compound  symmetry  case  functional  remark  defect formation energy [eV]
Mg9LaY2  #12  neutral Mg_Y, 36-atom simulation cell, with respect to the elemental phases  optB88-vdW  doubtful: it includes the strain energy of another functional's geometry  0.3
Sc2Zr2Ag  #139  neutral v_Ag, 25-atom simulation cell, with respect to the elemental phases  PBEsol  -  1.4
Hg2SiS4  #82  neutral v_S, 35-atom simulation cell, with respect to the elemental phases  N12  doubtful: it includes the strain energy of another functional's geometry  1.5
LaAg5  #216  neutral N_i, 24-atom simulation cell, La-rich chemical potentials  r2SCAN+D4  -  0.9
Cs2PbSn2Te4  C2/m  neutral Pb interstitial, 27-atom cell, from the pure elements  PBEsol  -  1.2
Ti2CF2  #164  neutral v_C, 35-atom simulation cell, with respect to the elemental phases  rVV10  -  2.9
Pb2CdSe2Te  #164  neutral Te_Pb, 24-atom simulation cell, with respect to the elemental phases  r²SCAN  -  1.8
Au4Ag3Al  P4/mmm  neutral Ag-on-Au antisite (13-fold site), 32-atom cell, from the pure elements  MACE-MPA-0 (machine-learned potential)  -  0.3